[RPBE at r2SCAN's lattice] 4H-SiC in P63mc, C on Si's site next to C on Si's site, 4H polytype, charge +2, C1 symmetry (remark: the structure may be metastable in r2SCAN; the structure changed as it relaxed; further local modes may be missing): d_min(C–C) at the defect = 1.512 angstrom, mean distance from C to 3 C neighbours (for the defect's C with the longer distance to its nearest C) = 1.529 Å
[rev-vdW-DF2] breakup of surface-bound CH3CH2CH2 into surface-bound CH3CH2CH and H fragments on (021)-oriented, Si-terminated C49 TiSi2 (crystal axes chosen so that a < c < b): C-H separation at the saddle point for the dissociating bond = 1.84 angstrom, ν‡ (magnitude of the imaginary frequency, fixed slab) = 295 cm⁻¹, net adsorbate charge at the transition state from Bader analysis = -1.31 e, ΔZPE‡ (forward) = -0.16 eV
[r2SCAN+rVV10] free-standing (100) film of 4 cation layers cut from body-centred tetragonal (P42/mnm) GaN, indices based on a 5.5 × 5.5 × 3.2 Å unit cell, bare surfaces (remark: not checked against measurements): interlayer spacing between cation layers 1 and 2 (numbered from the surface, averaged over both faces) = 2.614 angstrom, interlayer spacing between cation layers 2 and 3 (numbered from the surface, averaged over both faces) = 2.685 angstrom
[r2SCAN+rVV10] Gd-doped 180° (010) domain wall (Gd on the Hf site) in the polar orthorhombic Pca2_1 phase of Hf0.5Zr0.5O2, Pbca-like DW, reversed tetragonal mode, in-register polar layers, c-layered cations, q = -1, defect at nonpolar parent position (0, 0, 0), ADW = 53 Å² per defect, DW motion via the through-cation-plane O path (remark: not checked against measurements): Eb of the pristine domain wall (same wall area) = 0.743 eV